Calculated properties

1. In₂Ge₅ (space group #166): PET-OMat-S (machine-learned potential) formation enthalpy 0.23 eV atom⁻¹
2. Sb₂Ga₂SSe₅ (space group #164): HSE06+D3(BJ) (remark: doubtful: it includes the strain energy of another functional's geometry) formation enthalpy -0.40 eV atom⁻¹
3. CaCu3InS4 (space group Ama2): PBEsol formation enthalpy -0.71 eV atom⁻¹
4. Cu₃NiPt₂ (space group #12): PBEsol formation enthalpy -0.11 eV atom⁻¹
5. TeAsCl (space group #156): PBEsol+D3(BJ) formation enthalpy -0.39 eV atom⁻¹
6. NbMoCN (space group #12): MS-PBEl (remark: doubtful: it includes the strain energy of another functional's geometry) formation enthalpy -0.35 eV atom⁻¹
7. Hg₂Cd₅Se₇ (space group #160): r2SCAN formation enthalpy -0.60 eV atom⁻¹
8. Nb2Mo5 (space group C2/m): r²SCAN+rVV10 formation enthalpy -0.10 eV atom⁻¹
9. Pb₄CrS₂Te₃ (space group #107): PBEsol formation enthalpy -0.26 eV atom⁻¹
10. SnHgS2 (space group P-3m1): PET-OMat-S (machine-learned potential) (remark: doubtful: it relaxed to a cell whose proportions differ from the given one's by over 8%) formation enthalpy -0.28 eV atom⁻¹
11. Fe₄Au₂Ag (space group #65): MS-B86bl (remark: doubtful: it includes the strain energy of another functional's geometry) formation enthalpy 0.17 eV atom⁻¹
12. PdFeSe₄ (space group #2): PET-OMat-S (machine-learned potential) formation enthalpy -0.28 eV atom⁻¹